Mg$_{2}$PdH$_{4}$ [I4/mmm, #139]; r²SCAN; E$_{form}$: -0.24 eV/atom
La5AgS8 [F-43m]; LDA; E$_{form}$: -1.90 eV/atom
CeAgO [P4/nmm, #129]; r²SCAN; E$_{form}$: -2.07 eV/atom
MgBeGe2Sb4 [I-4]; revTPSS (remark: doubtful: it includes the strain energy of another functional's geometry); E$_{form}$: 0.04 eV/atom
strontium pyroniobate (Sr$_{2}$Nb$_{2}$O$_{7}$) [C2/m, #12]; MACE-MPA-0 (machine-learned potential); E$_{form}$: -3.01 eV/atom
Cu$_{2}$SnO$_{2}$ [C2/c, #15]; PBEsol; E$_{form}$: -0.76 eV/atom
TeOF$_{2}$ [Pca2$_{1}$, #29]; rVV10; E$_{form}$: -1.75 eV/atom
zinc chromate(VI) (ZnCrO$_{4}$) [P2/c, #13]; r²SCAN; E$_{form}$: -1.61 eV/atom
Zr3Rh2AuAl3 [P-62m]; rMS-RPBEl; E$_{form}$: -0.84 eV/atom
KAgN$_{2}$S$_{6}$ [R3m, #160]; HSE06 (remark: doubtful: it includes the strain energy of another functional's geometry); E$_{form}$: 0.37 eV/atom
Zn$_{3}$Sn$_{2}$SiP$_{6}$ [C2, #5]; PET-OMat-S (machine-learned potential); E$_{form}$: -0.24 eV/atom
La$_{3}$CuN [P4/mmm, #123]; HSE06 (remark: doubtful: it includes the strain energy of another functional's geometry); E$_{form}$: -0.60 eV/atom
HfIr$_{2}$In [P4/mmm, #123]; PBEsol; E$_{form}$: -0.57 eV/atom
InGa5AlP7 [R3m]; r²SCAN; E$_{form}$: -0.52 eV/atom
InGaCdO4 [Imma]; r²SCAN; E$_{form}$: -1.76 eV/atom
Sn$_{2}$BiSbSe$_{5}$ [R3m, #160]; BEEF-vdW; E$_{form}$: -0.36 eV/atom
KBiF₄ [P4/mmm, No. 123]; PBEsol; E$_{form}$: -2.63 eV/atom
Mo$_{2}$GeSi$_{3}$ [Cm, #8]; r²SCAN; E$_{form}$: -0.36 eV/atom
Zr$_{2}$Cu$_{2}$GeSiP$_{2}$ [P$\bar{4}$m2, #115]; r2SCAN+D3(BJ); E$_{form}$: -0.81 eV/atom
Al$_{2}$BP$_{3}$ [I$\bar{4}$m2, #119]; PBEsol; E$_{form}$: -0.31 eV/atom
SnSi3Ge4 [Pm]; PBEsol; E$_{form}$: 0.05 eV/atom
CaAg$_{4}$Zn$_{2}$ [I4/mmm, #139]; r²SCAN; E$_{form}$: -0.17 eV/atom
Cs2ThSnS4 [P2/m]; PET-MAD-S 1.6 (machine-learned potential); E$_{form}$: -1.59 eV/atom
Ti$_{3}$NbAl$_{4}$ [C2, #5]; HSE06 (remark: doubtful: it includes the strain energy of another functional's geometry); E$_{form}$: -0.36 eV/atom
Ti$_{2}$NbC$_{2}$Si [P6$_{3}$mc, #186]; PET-OMAD-S (machine-learned potential); E$_{form}$: -0.84 eV/atom
Ag$_{2}$Au [I4/mmm, #139]; rSCAN (remark: doubtful: it includes the strain energy of another functional's geometry); E$_{form}$: -0.05 eV/atom
NiSiGe [F$\bar{4}$3m, #216]; optPBE-vdW; E$_{form}$: -0.14 eV/atom
Hf4V3MoGa4 [I-42m]; r²SCAN; E$_{form}$: -0.43 eV/atom
MnZnSi [I4/mmm, #139]; PBEsol; E$_{form}$: -0.13 eV/atom
YSbV$_{2}$O$_{8}$ [P2, #3]; LDA; E$_{form}$: -2.59 eV/atom
Rb$_{5}$InC$_{2}$O$_{6}$F$_{2}$ [Pm, #6]; HSE06; E$_{form}$: -1.88 eV/atom
Pd$_{4}$Au$_{3}$Al [I4/mmm, #139]; TM; E$_{form}$: -0.35 eV/atom